Q: What does transition-state theory on PBEsol give for a single ruthenium adatom on Cu(111) whose surface layer is a quarter Co (remark: not checked against measurements; a lower site may have been missed; the added element's arrangement is assumed; the prefactor is assumed, and may be tenfold off)?
A: The rate per path of exchange with a surface atom (25 °C) is 2.7e-09 s⁻¹, the rate per path of exchange with a surface atom (100 °C) is 4e-05 s⁻¹, the rate per path of exchange with a surface atom (250 °C) is 2.2 s⁻¹ and the rate per path of exchange with a surface atom (400 °C) is 950 s⁻¹.